compound & symmetry & system & method & result \\
\hline
cubic ScMgPdIn & F-43m & - & r2SCAN & volume per atom 19 Å^3/atom \\
LiSrNpO5 & C2/c & 237Np Mössbauer spectrum & r2SCAN & δ(Np) relative to NpAl2 -84 mm/s; electric quadrupole interaction parameter eQV_zz for neptunium -108.03 mm/s; electric field gradient V_zz at Np -55.2 ×10²¹ V/m²; EFG asymmetry (Np) 0.46 \\
hexagonal Y2TiIr3 & P63/mmc & - & r2SCAN & Y 4d partial density of states at the Fermi level per eV per Y atom 0.34; Ti 3d partial density of states at the Fermi level per eV per Ti atom 0.75; Ir 5d partial density of states at the Fermi level per eV per Ir atom 0.19 \\
monoclinic C16H18FNO2 & C2 & - & r²SCAN+rVV10 & 2p-projected electron count per N site in the occupied bands 4.0; occupied N 2p band center relative to the valence band maximum -6.92 eV; 2p-projected electron count per F site in the occupied bands 5.2; occupied F 2p band center relative to the valence band maximum -5.77 eV \\
monoclinic Na2SrZn2O4 & C2/m & - & r2SCAN & magnitude of e²qQ/h at the Sr site 60.0 MHz; highest nuclear quadrupole resonance frequency of strontium 9.62 MHz; electric field gradient V_zz at Zn -12.0 ×10²¹ V/m²; EFG asymmetry (Zn) 0.12; magnitude of e²qQ/h at the Zn site 35.5 MHz; highest nuclear quadrupole resonance frequency of zinc 10.6 MHz \\
YbCo4O8 & C2/m & - & r²SCAN+U & m_e* at 21° from [101] 24 m_e \\
cubic Sc12Ni6P & Im-3 & - & r2SCAN & unscreened Drude plasma energy 1.73 eV; energy of the lowest plasmon mode 13.64 eV; solar energy absorption of an opaque layer 46 %; visible light transmittance of a 10 nm film 24 %; average interband dielectric loss factor ε″ over the 800–2500 nm band 36 \\
cubic Cs2NaAmI6 & Fm-3m & - & r²SCAN+rVV10 & nearest-neighbour Am–I distance 3.05 Å; nearest-neighbour Na–I distance 3.06 Å; nearest-neighbour Cs–I distance 4.32 Å \\
tetragonal YAgCr2O8 & I-4m2 & - & r²SCAN with spin–orbit coupling & r2SCAN band gap with spin-orbit coupling 1.25 eV \\
tetragonal VPt & P4/mmm & - & r2SCAN & V 3d partial density of states at the Fermi level per eV per V atom 1.01; Pt 5d partial density of states at the Fermi level per eV per Pt atom 0.19 \\
cubic Cs2CdGeCl6 & Fm-3m & - & r²SCAN+rVV10 & nearest-neighbour Cd–Cl distance 2.61 Å; nearest-neighbour Ge–Cl distance 2.62 Å; nearest-neighbour Cs–Cl distance 3.70 Å \\
Ca2FeSbO6 & P21/c & - & r²SCAN+U & average partial charge on calcium by Bader partitioning 1.61 e; average partial charge on iron by Bader partitioning 1.96 e; average partial charge on antimony by Bader partitioning 3.04 e; average partial charge on oxygen by Bader partitioning -1.37 e \\